| compound | space group | theory | result |
|---|---|---|---|
| Pd$_{3}$B | #44 | r²SCAN | bulk modulus B 172 GPa |
| Y$_{3}$CoGa$_{3}$ | #12 | r²SCAN | bulk modulus B 74 GPa |
| Y$_{2}$Rh$_{2}$Sn | #15 | r²SCAN | absorption cross section per unit volume of a small sphere in water from 400 to 700 nm 16 μm²/μm³; absorption cross section per unit volume of a small sphere in water from 700 to 1350 nm 5.7 μm²/μm³ |
| C$_{17}$H$_{15}$BrO$_{4}$ | #2 | r2SCAN+rVV10 | Br 4p electron count per atom (filled states) 5.0; DOS-weighted average of E − E$_{VBM}$ over occupied Br 4p states -1.87 eV |
| ordered Ti$_{2}$Ga$_{2.5}$Al$_{0.5}$ | #83 | r²SCAN | magnitude of C$_{Q}$(Al) 8.25 MHz; highest NQR transition frequency for Al 2.47 MHz |
| C$_{13}$H$_{17}$NO$_{3}$ | #2 | r2SCAN+rVV10 | C44 6.3 GPa; C55 10.0 GPa; C66 6.7 GPa; C14 3.1 GPa; C15 3.8 GPa; C16 2.6 GPa |
| CrSbO$_{5}$ | #15 | r2SCAN+U | electron density-of-states effective mass 4.0 m_0; electron effective density of states (Nc) at 300 K 2e+20 cm⁻³; ΔE to next CB (same spin) 0.05 eV; valence-band hole effective mass 4.5 m_0; hole density-of-states effective mass 5.3 m_0; hole effective density of states (Nv) at 300 K 3e+20 cm⁻³ |
| SrPtCu$_{2}$ | #160 | r²SCAN | ρλ along the worst axis 28.8 ×10⁻¹⁶ Ω m² |
| KSe$_{3}$ | #5 | r2SCAN+rVV10 | potassium electric field gradient (V$_{zz}$) -1.36 ×10²¹ V/m²; asymmetry parameter η of the K EFG tensor 0.50; magnitude of C$_{Q}$(K) 1.99 MHz; highest NQR transition frequency for K 1.03 MHz |
| Mg$_{4}$Ir$_{7}$Si$_{6}$ | #229 | r²SCAN | C11 332 GPa; C12 117 GPa; C44 81.7 GPa |
| LaIrP | #109 | r²SCAN | lightness (L*) 74; CIE a* -3; b* value 3; colour coordinate C* (CIELAB) 4 |
| Ca$_{2}$Zn$_{6}$In | #164 | r²SCAN | absorption cross section per unit volume of a small sphere in water from 400 to 700 nm 16 μm²/μm³; absorption cross section per unit volume of a small sphere in water from 700 to 1350 nm 2.5 μm²/μm³ |
| NH$_{4}$VBP$_{2}$O$_{8}$(OH) | #14 | r2SCAN+U | C44 27.5 GPa; C55 38.3 GPa; C66 50.0 GPa; C15 25.1 GPa; C25 18.4 GPa; C35 25.2 GPa |
| CsCoRuCl$_{6}$ | #5 | r2SCAN+U+rVV10 | magnetization M 0.00 μB/atom |
| ScPd2Al2 | C2/m | r²SCAN | C44 45.5 GPa; C55 47.9 GPa; C66 52.9 GPa; C15 -18.7 GPa; C25 -14.8 GPa; C35 -22.4 GPa |
| La4Ir2S | C2/m | r²SCAN | S 3p electron count per atom (filled states) 4.7; DOS-weighted average of E − E$_{F}$ over occupied S 3p states -4.02 eV |
| Ag1 Cu4 Nd1 | F-43m | r²SCAN | ε$_{1}$ at 633 nm -4.1; Im(ε) at 633 nm 20 |
| Na$_{2}$PbP$_{2}$O$_{7}$ | #2 | r2SCAN shifted to the HSE06 gap | principal refractive index at 589 nm (axis inclined 25° to c) 1.73; index of refraction at 589 nm along a principal axis tilted 26° from a 1.74; refractive index at 589 nm in a direction 41° from the b axis 1.75 |
| Sc$_{2}$CuIn | #123 | r²SCAN | magnitude of C$_{Q}$(Cu) 11.1 MHz; highest NQR transition frequency for Cu 5.54 MHz; indium electric field gradient (V$_{zz}$) -7.64 ×10²¹ V/m²; asymmetry parameter η of the In EFG tensor 0.00; magnitude of C$_{Q}$(In) 143 MHz; highest NQR transition frequency for In 23.8 MHz |
| NbCoRuSn | F-43m | HSE | theoretical direct gap E$_{g}$^dir 1.59 eV |
| CaLaAuSn | #216 | r²SCAN | C11 93.3 GPa; C12 36.9 GPa; C44 21.9 GPa |
| Mg$_{2}$Ru$_{3}$Ga$_{5}$ | #15 | r²SCAN | volume 15.4 Å3/atom |
| Cs$_{6}$VCl$_{8}$ | #225 | r2SCAN+U+rVV10 | magnetization M 0.20 μB/atom |
| Zr$_{2}$VPd | #123 | r²SCAN | average partial charge on zirconium by Bader partitioning 1.00 e; average partial charge on vanadium by Bader partitioning -0.46 e; average partial charge on palladium by Bader partitioning -1.53 e |